First-principles data

Calculations on a Si atom (bonded to 1 H at 1.47 Å and 3 N at 1.76 to 1.79 Å; 2.4 Å into the amorphous Si3N4 from the interface) in a stack of model structure 2 for Si₃N₄ capped with SiO₂ with PBEsol ΔSCF on HSE06 geometries (remark: atoms' shifts narrowly missed their lab check; one small model of the interface; the frozen core made Si's shifts 12% too large in test molecules) yield a Si 2p BE shift (reference: mean peak position inside the amorphous Si₃N₄ film) of 0.29 eV, an initial-state contribution to the Si 2p core-level shift relative to the mean line inside the amorphous Si₃N₄ of 0.20 eV and a Si 2p final-state shift vs. the mean BE inside the a-Si₃N₄ layer of 0.09 eV. With r²SCAN ΔSCF on HSE06 geometries, we obtain for a Si atom (bonded to 3 O at 1.60 to 1.63 Å and 1 Si at 2.33 Å; 0.7 Å into the Si from the interface) in a stack of Si₄O₅N₂ film on the Si(001) substrate (remark: atoms' shifts narrowly missed their lab check; one small model of the interface; the frozen core made Si's shifts 12% too large in test molecules) a Si 2p core-level shift with respect to the mean binding energy in the silicon interior of 2.05 eV. Calculations on a Si atom (bonded to 4 Si at 2.32 to 2.34 Å; 2.8 Å from the defect's centre; 7.7 Å into the Si from the interface) at interstitial H (charge +1; 8.1 Å into the Si from the interface) in a stack of SiO2 on Si(001) under 1.5% biaxial compression with HSE06 ΔSCF (remark: atoms' shifts narrowly missed their lab check; one small model of the interface; the frozen core made Si's shifts 12% too large in test molecules) yield a Si 2p CLS vs. the same atom with the defect absent of 0.39 eV. With r²SCAN ΔSCF, we obtain for a C-site vacancy (VC) in 4H-SiC (4H polytype, charge +2, on the C site with 4 Si at 1.89 Å, atom: Si with 3 C at 1.85 Å, 2.0 Å from the defect) (remark: such values missed their lab check; the frozen core may make Si's shifts 10 to 20% too large) a Si 2p XPS chemical shift vs. the equivalent site in the defect-free crystal of 0.93 eV, a Si 2p binding energy minus its site-averaged value in the defect-free lattice of 0.95 eV, a Si 2p initial-state CLS vs. the equivalent site in defect-free bulk of 1.38 eV and a final-state contribution to the Si 2p core-level shift relative to the same site in the perfect crystal of -0.45 eV. Calculations on the mean line of the regular Si atoms inside the amorphous Si3N4 in a stack of Si₃N₄ film on the Si(001) substrate with r²SCAN ΔSCF on HSE06 geometries (remark: one small model of the interface; the frozen core made Si's shifts 12% too large in test molecules; includes this model's interface dipole) yield a Si 2p core-level shift with respect to the mean binding energy in the silicon interior of 2.67 eV. With PBEsol ΔSCF on HSE06 geometries, we obtain for a Si atom (bonded to 4 C at 1.88 to 1.94 Å; 2.1 Å from the defect's centre; 3.1 Å into the 4H-SiC from the interface at the Si face (0001) of 4H-SiC) at interstitial H (charge +1; 4.5 Å into the 4H-SiC from the interface at the Si face (0001) of 4H-SiC) in a stack of nitrided SiO2 on the polar faces of 4H-SiC (remark: atoms' shifts narrowly missed their lab check; one small model of the interface; the frozen core made Si's shifts 12% too large in test molecules) a Si 2p binding energy shift with respect to the average in the interior of defect-free 4H-SiC of 0.78 eV, a Si 2p ΔBE (initial-state part, ref. mean BE inside 4H-SiC without the defect) of 0.83 eV and a Si 2p binding energy shift due to final-state effects, relative to the average inside the 4H-SiC with the defect absent of -0.05 eV. With PBEsol ΔSCF on HSE06 geometries, we obtain for the mean line of the regular Si atoms inside the amorphous SiO2 on the channel's lower face in a stack of HfO₂/SiO₂ on (001) Si₀.₅Ge₀.₅ coherently strained to silicon (remark: one small model of the interface; the alloy is an ordered stand-in; the frozen core made Si's shifts 12% too large in test molecules; includes this model's interface dipole) a ΔBE(Si 2p) vs. the Si₀.₅Ge₀.₅ interior mean of 3.54 eV. With PBEsol ΔSCF on r²SCAN geometries, we obtain for O on N's site next to a vacancy of N in beta-Si3N4 (P63/m) (charge 0, on the N site with 3 Si at 1.73 Å and the N site with 3 Si at 1.73 to 1.74 Å, atom: Si with 2 N at 1.83 Å and 2 Si at 2.32 to 2.49 Å, 1.1 Å from the defect) (remark: such values missed their lab check; the frozen core may make Si's shifts 10 to 20% too large) a Si 2p BE shift vs. pristine crystal of -0.87 eV.